Simulation summary

Q: What does PBE0-D3(BJ)//ωB97X-D3(BJ) give for the gas-phase proton-transfer reaction NbHF₄ + H₂ → NbH₂F₃ + HF (remark: the same calculation in ωB97M-V missed its lab check on activation energies; the saddle lies below the separated products)?
A: The singlet TS enthalpy relative to isolated reactants (T = 298 K) is 136.6 kJ mol⁻¹.

Task: estimate the ωB97M-V//ωB97X-D3(BJ) result for the gas-phase reaction between VCl₄ and SiF₂ yielding the insertion product V(SiClF₂)Cl₃ (remark: this method missed its lab check on activation energies).
Answer: activation enthalpy ΔH‡ at 298 K for the doublet pathway from isolated reactants -2.5 kJ mol⁻¹

Task: estimate the r2SCAN-D4//ωB97X-D3(BJ) result for the gas-phase protolysis SiH3N(CH3)2 + (CH3)2NNH2 → SiH2(N(CH3)2)(NHN(CH3)2) + H2 (remark: the same calculation in ωB97M-V missed its lab check on activation energies).
Answer: singlet TS enthalpy relative to isolated reactants (T = 298 K) 123.2 kJ mol⁻¹

Q: What does CCSD(T)//ωB97X-D3(BJ) give for the gas-phase proton-transfer reaction AlH(CH₃)F + HF → AlHF₂ + CH₄ (remark: the same calculation in ωB97M-V missed its lab check on activation energies)?
A: The singlet TS enthalpy relative to isolated reactants (T = 298 K) is -19.9 kJ mol⁻¹.

Q: What does PW6B95-D3(BJ)//ωB97X-D3(BJ) give for the gas-phase proton-transfer reaction SiF₄ + CH₃SH → SiF₃SCH₃ + HF (remark: the same calculation in ωB97M-V missed its lab check on activation energies)?
A: The singlet TS enthalpy relative to isolated reactants (T = 298 K) is 146.3 kJ mol⁻¹.

Q: What does r2SCAN-D4//ωB97X-D3(BJ) give for the gas-phase protolysis Al(CH3O)2(CH3) + CH3OH → Al(CH3O)3 + CH4 (remark: the same calculation in ωB97M-V missed its lab check on activation energies)?
A: The singlet TS enthalpy relative to isolated reactants (T = 298 K) is -28.6 kJ mol⁻¹.

Q: What does PBE0-D3(BJ)//ωB97X-D3(BJ) give for the gas-phase proton-transfer reaction Al(C₂H₅)₃ + CH₃SH → Al(C₂H₅)₂(CH₃S) + C₂H₆ (remark: the same calculation in ωB97M-V missed its lab check on activation energies)?
A: The singlet TS enthalpy relative to isolated reactants (T = 298 K) is -13.4 kJ mol⁻¹.

Q: What does PBE0-D3(BJ)//ωB97X-D3(BJ) give for the gas-phase protolysis Hf(NH2)I3 + NH3 → Hf(NH2)2I2 + HI (remark: the same calculation in ωB97M-V missed its lab check on activation energies; the saddle lies below the separated products)?
A: The singlet TS enthalpy relative to isolated reactants (T = 298 K) is 57.8 kJ mol⁻¹.